formula; symmetry; case; method; remark; result; experiment
ZnErAsO; P4/nmm; -; HSE06 hybrid DFT; -; formation energy from the elements -1.97 eV atom⁻¹; -
NiAs-type MgTe; P63/mmc; -; r2SCAN+rVV10; -; "shear modulus G 25 GPa; elastic modulus (E) 66 GPa"; -
Hf4C3; R-3m; -; r2SCAN meta-GGA; -; "density 12.51 g/cm³; signed distance to the hull of all other phases (positive above) 36 meV/atom; E_coh per atom 7.85 eV atom⁻¹; electronic density of states at the Fermi level N(EF) 0.37 per eV per atom"; -
rhodium diarsenide; P2_1/c; -; HSE06 hybrid DFT; -; "calculated minimum direct band gap 0.75 eV; calculated band gap with SOC 0.69 eV"; optical gap = 1.15 eV (300 K, direct)
BiInNb6(100) surface; Pm-3; -; r2SCAN meta-GGA; on the Nb side of (100), nearest to Nb; "DFT-r2SCAN reaction barrier for H2O dissociation from the adsorbed molecular precursor 0.22 eV; transition-state (TS) energy for H2O splitting at the r2SCAN level -0.707 eV"; -
SbB3O6; C2; gap: HSE06; the Bethe-Salpeter equation (on r2SCAN's bands, from HSE06's gap); -; optical gap (first bright exciton, based on the HSE06 fundamental gap) 4.71 eV; -
MgZr3Zn4; I4/mmm; -; r2SCAN meta-GGA; -; calculated band gap Eg 0.00 eV; -
Al4CuMn3; Pmmm; -; r2SCAN meta-GGA; -; "density 5.17 g/cm³; signed distance to the hull of all other phases (positive above) 17 meV/atom; E_coh per atom 3.78 eV atom⁻¹; electronic density of states at the Fermi level N(EF) 0.34 per eV per atom"; -
ZrRhGe; Pnma; (210) surface; r2SCAN meta-GGA; on (210), O next to Zr, H to Rh and Zr; "DFT-r2SCAN reaction barrier for H2O dissociation from the adsorbed molecular precursor 0.53 eV; transition-state (TS) energy for H2O splitting at the r2SCAN level -0.435 eV; r2SCAN energy of H2O fragments coadsorbed on neighboring sites -1.87 eV"; -
BeCu2GeSe4; I-4; -; r2SCAN meta-GGA; -; magnetic moment 0.00 μB per atom; -
Nb2AgTe4; C2/m; -; r2SCAN+rVV10; -; volume per atom 25.1 Å³ per atom; -
Ca3Al3N5; P-1; -; G0W0 with the Bethe-Salpeter equation (from r2SCAN); -; "G0W0-BSE energy of the first direct exciton 4.21 eV; calculated exciton binding energy Eb accounted for in the optical band gap 0.25 eV"; -